Calculated properties

| compound | symmetry | case | method | remark | result |
|---|---|---|---|---|---|
| gas-phase TaH3Cl2···SiH4 adduct formed prior to ligand exchange to TaH4Cl and SiH3Cl | - | multiplicity = 1 | PBE0-D3(BJ)//ωB97X-D3(BJ) | not checked against measurements | enthalpy at 298 K relative to the separated reactants -14.8 kJ/mol |
| the aqueous cleavage of the Si-Si bond of Si(SiH3)2(OH)-SiH3 (a cluster model of silicon) by OH⁻ | - | no further explicit waters, etchant at 1 mol/L, associative path | r2SCAN-D4/SMD//B3LYP-D4 | this method missed its lab check; with so few waters the barrier may be far off | Gibbs energy barrier at 25 °C (largest rise from the reactants or any minimum reached first) 65.8 kJ/mol; log10 of the Eyring rate per bond in s⁻¹ (25 °C, 1 mol/L of etchant) 1.3 |
| amorphous Ga-Zn oxide (Ga:Zn = 5:1) | - | O atom (bonded to 3 Ga; 1.89 Å from the defect) at interstitial H (charge -1; as a hydroxyl; nearest metals Ga at 2.2 Å, Zn at 2.5 Å, Ga at 2.5 Å, Ga at 2.7 Å and Ga at 3.1 Å) | LAK on r2SCAN geometries | such values missed their lab check; a learned potential made the glass; metals trap two of the electrons; includes a lasting rearrangement of the glass | quadrupole coupling C_Q of ¹⁷O 4.10 MHz |
| the gas-phase protolysis SiBr3I + HI → SiBr2I2 + HBr | - | - | transition-state theory with Eckart tunneling on ωB97M-V//ωB97X-D3(BJ) | this method missed its lab check on rates | log10 of the reaction probability per collision (100 °C, high-pressure limit) -28.9; log10 of the reaction probability per collision (200 °C, high-pressure limit) -23.5; log10 of the reaction probability per collision (300 °C, high-pressure limit) -20.0; log10 of the reaction probability per collision (400 °C, high-pressure limit) -17.5 |
| reaction MoHCp(CO)3* → MoHCp(CO)2* + CO* on Mo(110) precovered with 1.7 (Cp) per nm² | - | surface cell area 1.75 nm² | optB88-vdW//rev-vdW-DF2 | the same calculation in rev-vdW-DF2 missed its lab check on clean surfaces' barriers; an earlier saddle may be higher; the clean surface's value is doubtful | energy of the transition state less that on the clean surface, both relative to the gas -0.08 eV |
| gaseous Ni(CH3NC(CH3)NCH2)(Me-amd) | - | Me-amd: N,N'-dimethylacetamidinate | ωB97X-D3(BJ) | spin-contaminated | dipole moment 2.96 D |
| HZO | Pc, No. 7 | Sr_Hf defect, polar orthorhombic phase, Hf and Zr in alternate (001) planes, charge -1, spin 1/2, about C1 symmetry, nucleus: O with 2 Hf at 2.04 to 2.14 Å and 1 Zr at 2.16 Å, 4.56 Å from the atom with the most spin | r2SCAN on HSE06 geometries | this charge is never the stable one | quadrupole coupling eQVzz/h of ¹⁷O 1.32 MHz; net spin on the atom (in its Voronoi cell) 0.023 electrons |
| SiH3Cl* dissociation to SiH2Cl* + H* on the (110) face of Si-terminated Mo3Si carrying 3.7 PF3 per nm² | - | surface cell area 1.35 nm² | r2SCAN+rVV10//rev-vdW-DF2 | the same calculation in rev-vdW-DF2 missed its lab check on clean surfaces' barriers; the layer rearranges into a higher form than its reference, and a lower one may exist | activation barrier from the adsorbed reactant 0.27 eV; reverse activation barrier from the separately adsorbed products 0.32 eV; energy of the transition state relative to the gas-phase reactant -0.78 eV; energy of the transition state less that on the clean surface, both relative to the gas 0.71 eV |
| extra Ge atom in PSG with P:Si = 1:8 | - | q = +3, EF = Eg/2 above the VBM, average of the lowest-energy sites of all cells | DD-PBE0 on r2SCAN geometries | not checked against measurements; the glass is a bond-switching model | solution energy (against a free Ge atom) 1.73 eV |
| Ru on Ta(110)-supported pseudomorphic bilayer Ti (one adatom) | - | - | RPBE | not checked against measurements; the added element's arrangement is assumed | hopping diffusion barrier in the easiest direction 0.361 eV; barrier for exchange with a surface atom 1.146 eV |
| the aqueous oxidation of the Si-Si bond of SiH(SiH3)2-SiH3 (a cluster model of silicon) by H2O2 with HCl | - | 3 further explicit waters, etchant at 1 mol/L, its parts already together, one-step oxidation | LC-ωPBE-D3(BJ)/SMD//B3LYP-D4 | this method missed its lab check; the change with temperature is unreliable | log10 of the Eyring rate per bond in s⁻¹ (80 °C, 1 mol/L of preassociated etchant) -12.7 |
| amorphous indium gallium zinc oxide with an atomic ratio of In:Ga:Zn = 3:1:1 | - | O atom (neighbours In at 2.11 Å (which has 6 O), In at 2.11 Å (5 O), In at 2.17 Å (6 O), In at 2.58 Å (4 O); 3.72 Å from the defect) at an O vacancy holding one H (charge -1; as H on metal; the missing O was bonded to 2 In and 2 Zn; nearest metals Zn at 1.9 Å, In at 2.2 Å, In at 2.3 Å, Zn at 2.3 Å and Zn at 3.0 Å) | LAK ΔSCF on r2SCAN geometries | not checked against measurements; a learned potential made the glass; it may ionize in a larger cell; metals trap two of the electrons, and in HSE06 such forms are almost never as stable as charge +1; without the cell's charged background, about 0.2 eV higher per unit of positive charge | core-level O 1s binding-energy shift (relative to its element's mean in the defect-free film) -0.23 eV |
| amorphous Ga-Zn oxide (Ga:Zn = 1:5) | - | O atom (bonded to 1 Ga and 2 Zn; 3.54 Å from the defect) at an O vacancy (charge 0; the missing O was bonded to 4 Zn; nearest metals Zn at 1.6 Å, Zn at 1.7 Å, Zn at 1.9 Å, Zn at 2.4 Å and Zn at 3.1 Å) | LAK on r2SCAN geometries | such values missed their lab check; a learned potential made the glass | quadrupole coupling C_Q of ¹⁷O 4.10 MHz |
| alpha-beryllium oxide | - | B_Be defect, total magnetization (μB): 0 for q = -1, 1 for q = -2 | DD-r2SCAN | it has rearranged away from the named sites; one charge is never the lowest (negative U); one vibration describes it poorly; such barriers missed their lab check, and real ones can be far lower | classical capture barrier from the configuration-coordinate curves (electron capture at charge -1) 0.45 eV |
| gas-phase dissociative electron attachment e⁻ + TiCl3(dmae) → TiCl3 + dmae⁻ | - | dmae: 2-dimethylaminoethoxo | B2GP-PLYP-D3(BJ)//ωB97X-D3(BJ) | not checked against measurements | thermochemical threshold energy at 0 K 2.97 eV |
| amorphous Ga-Zn-O with Ga:Zn = 1:2 | - | Zn atom (neighbours O at 1.92, 1.96 and 2.31 Å; H at 1.62 Å; nearest metal Zn at 2.92 Å; 1.62 Å from the defect) at an O vacancy holding one H (charge -1; as H on metal; the missing O was bonded to 4 Zn; nearest metals Zn at 1.8 Å, Zn at 1.8 Å, Zn at 2.0 Å, Zn at 2.2 Å and Ga at 3.1 Å) | LAK ΔSCF on r2SCAN geometries | not checked against measurements; a learned potential made the glass; it may ionize in a larger cell; metals trap two of the electrons, and in HSE06 such forms are almost never as stable as charge +1; without the cell's charged background, about 0.2 eV higher per unit of positive charge | core-level Zn 2p binding-energy shift (relative to its element's mean in the defect-free film) 0.17 eV |
| clean Ti(0001) | - | surface Ti atom (bonded to 10 Ti, and to Si of the adsorbate; 0.3 Å below the adsorbate-free surface's top heavy atom) beside the adsorbed product of the step SiH4 → SiH3* + H*, adsorbed at an areal density of 0.84/nm² | RPBE ΔSCF on r2SCAN+rVV10 geometries | its lab check passed, but had no case like this; the product may have lower forms | core-level Ti 2p3/2 binding energy (from the Fermi level, calibrated to one measured line) 453.38 eV; core-level Ti 2p3/2 binding-energy shift (relative to the substrate's own line) -0.35 eV |
| bilayer of a-HfO2 on top of a-InGaZn4O7 | - | interstitial H (charge +1; 1.8 Å into the amorphous HfO2 from the interface; nearest its centre are H at 0.0 Å, O at 1.0 Å and O at 1.7 Å) in a stack | PBEsol on HSE06 geometries | atoms' shifts narrowly missed their lab check; one small model of the interface | initial-state Hf 4f binding-energy shift caused by the defect (one atom 2.6 Å from the defect's centre, the higher in value of 2 sorts there) 0.50 eV; initial-state O 1s binding-energy shift caused by the defect (mean over 2 atoms 2.7 Å from the defect's centre) 0.15 eV; initial-state Hf 4f binding-energy shift caused by the defect (one atom 2.7 Å from the defect's centre) 0.21 eV; initial-state Hf 4f binding-energy shift caused by the defect (one atom 2.8 Å from the defect's centre) 0.06 eV; initial-state O 1s binding-energy shift caused by the defect (mean over 2 atoms 3.1 Å from the defect's centre) 0.19 eV; initial-state Zn 2p binding-energy shift caused by the defect (one atom 3.1 Å from the defect's centre) 0.14 eV |
| gaseous Fe(CO)5 | - | name: pentacarbonyliron | G0W0@ωB97X-D3(BJ)//ωB97X-D3(BJ) | not checked against measurements | binding energy of occupied level 7 (counted from the highest, with levels of like energy grouped) 16.6 eV; binding energy of occupied level 8 (counted from the highest, with levels of like energy grouped) 17.4 eV; binding energy of occupied level 9 (counted from the highest, with levels of like energy grouped) 19.0 eV; binding energy of occupied level 10 (counted from the highest, with levels of like energy grouped) 19.5 eV; binding energy of occupied level 11 (counted from the highest, with levels of like energy grouped) 20.2 eV; binding energy of occupied level 12 (counted from the highest, with levels of like energy grouped) 35.1 eV |
| α-cristobalite SiO2(101) with 4.9 single silanols per nm² | - | band of the Si-O stretch of O bonded to Mg and Si (the higher in wavenumber of 2 such; one mode per cell) at the reacting site before the step Mg-O-H* + Hf(NMe2)4 → Mg-O-Hf(NMe2)3* + HNMe2 (earlier: MgCp2 binds at O-H and loses Cp as CpH, then H2O replaces the grafted group's Cp with OH, releasing CpH), 1.6 nm² cell | DFT-PBEsol | other bonds also changed, which the equation doesn't show | mean length of the stretching bonds 1.582 Å |
| polar orthorhombic (Pca21) HfO2 with Sr on 6.25% of the cation sites and Ta on 12.5% of the cation sites | - | zero stress, one Hf26Ta4Sr2O64 special quasirandom structure (SQS) | r2SCAN+rVV10 | not checked against measurements | Hill bulk modulus 209 GPa; Hill shear modulus 105 GPa |
| the gas-phase dissociative ionization e⁻ + Mn(SiH3)(CO)5 → Mn(SiH3)(CO)4⁺ (rearranged) + CO + 2 e⁻ | - | - | PBE0-D3(BJ)//ωB97X-D3(BJ) | not checked against measurements | thermochemical threshold energy at 0 K 9.68 eV |
| amorphous indium gallium zinc oxide with an atomic ratio of In:Ga:Zn = 3:2:1 | - | O atom (bonded to 2 In and 2 Ga; 2.87 Å from the defect) at an O vacancy holding one H (charge -1; as H on metal; the missing O was bonded to 1 In, 1 Ga and 2 Zn; nearest metals Ga at 1.8 Å, Zn at 1.8 Å, In at 2.4 Å, Zn at 2.4 Å and Ga at 2.6 Å) | LAK on r2SCAN geometries | such values missed their lab check; a learned potential made the glass; it may ionize in a larger cell; metals trap two of the electrons, and in HSE06 such forms are almost never as stable as charge +1 | quadrupole coupling C_Q of ¹⁷O -3.64 MHz |
| amorphous In-Ga-O with In:Ga = 3:1 | - | In atom (bonded to 6 O; 3.72 Å from the defect) at an O vacancy (charge 0; the missing O was bonded to 4 In; nearest metals In at 1.7 Å, In at 2.2 Å, In at 2.4 Å, In at 2.8 Å and In at 3.3 Å) | DFT (r2SCAN) | such values missed their lab check, which had only other elements; a learned potential made the glass; it may ionize in a larger cell | quadrupole coupling C_Q of ¹¹⁵In -210 MHz; field-gradient asymmetry η 0.54 |
| bare Ni(111) | - | reaction TiCl4 → TiCl3* + Cl* (dissociative adsorption), 0.83 nm² cell | RPBE//r2SCAN+rVV10 | r2SCAN+rVV10 missed its lab check on barriers | activation barrier (largest rise from a minimum to a saddle) 0.08 eV; transition-state energy (relative to the separated reactants) 0.05 eV; reverse barrier (from an intermediate) 0.30 eV; overall barrier (largest rise from any state to a later one) 0.27 eV |
| amorphous In-Ga oxide (In:Ga = 1:5) | - | O atom (neighbours Ga at 1.85 Å (which has 3 O), Ga at 1.86 Å (4 O), Ga at 1.97 Å (5 O); 2.76 Å from the defect) at interstitial H (charge -1; as H on metal; nearest metals Ga at 1.6 Å, In at 2.3 Å, Ga at 3.0 Å, In at 3.1 Å and Ga at 3.2 Å) | LAK on r2SCAN geometries | such values missed their lab check; a learned potential made the glass; usually not the lowest form at this charge | quadrupole coupling C_Q of ¹⁷O 4.38 MHz; field-gradient asymmetry η 0.33 |
| amorphous indium gallium zinc oxide with an atomic ratio of In:Ga:Zn = 5:1:3 | - | Ga atom (bonded to 4 O; 3.51 Å from the defect) at an O vacancy (charge 0; the missing O was bonded to 2 In and 2 Zn; nearest metals Zn at 1.6 Å, Zn at 1.7 Å, In at 2.0 Å, In at 2.3 Å and Ga at 3.3 Å) | LAK on r2SCAN geometries | such values missed their lab check; a learned potential made the glass; the structure isn't a minimum in HSE06 | quadrupole coupling C_Q of ⁷¹Ga -8.5 MHz |
| CH3O adsorbed on the (111) surface of Ir precovered with 2.5 Me-amd per nm² | - | 1.61 nm² cell, Me-amd: N,N'-dimethylacetamidinate | RPBE//rev-vdW-DF2 | the same calculation in rev-vdW-DF2 missed its lab check on clean surfaces; the clean surface's cell may differ in width | change in adsorption energy from the clean surface (positive if weaker) 0.10 eV |
| 4H-silicon carbide | - | Mg_Si defect, 4H polytype, charge -1, nearly C3v symmetry, local vibrational mode: the highest of 4, mostly of atoms other than the defect's Mg, in a phonon gap | RPBE at r2SCAN's lattice | its lab check passed, but had no case like this | harmonic wavenumber (96-site cell, one k-point) 696 cm-1 |
| alpha-gallium nitride | - | N_i-Sc_Ga complex, 0 charge state, S = 1/2, symmetry close to C1 | PBEsol on HSE06 geometries | - | net spin on all the Ga atoms 0.09 electrons; net spin on all the N atoms 0.91 electrons; net spin on all the Sc atoms 0.00 electrons |
| aqueous hydrolysis intermediate for Si-O bond scission in the SiGe model cluster Si(GeH3)3-OH by H2O | - | 3 further explicit waters, in pure water, associative path; at this point: adduct | B3LYP-D4/C-PCM | - | Si-O distance (bond to the leaving group) 1.828 Å |
| BF3 adsorbed on bare In0.5Ga0.5As(110) | - | coverage 0.69 per nm², intact | r2SCAN+rVV10 | the alloy is an ordered stand-in | shortest bond from adsorbate B to surface As 2.27 Å; largest change in B-F bond length on adsorption 0.092 Å |